Mo3VS6Se2 (space group #187), H_{i}⁰, supercell of 36 atoms
functional: DFT-HSE06
calculated energy gap between occupied and unoccupied states: 0.000 eV

hexagonal perovskite Ba5Nb4O15, In_{Nb} (3-fold site), 1/4 substitution
functional: revM06
calculated energy gap between occupied and unoccupied states: 1.712 eV
net spin magnetisation per cell: 2 μB
largest single-site spin moment (m_max): 0.585 μB

Ba2ZrSnO6 (space group #225), Bi_{Sn}, 1/4 substitution
functional: DFT-HSE06
calculated energy gap between occupied and unoccupied states: 0.000 eV

FePtSb6 (space group #12), Ir_{Pt}, 1/4 substitution
functional: SCAN
remark: doubtful: the moment doesn't fit the electron count, so bands are partly filled on this k-mesh
calculated energy gap between occupied and unoccupied states: 0.000 eV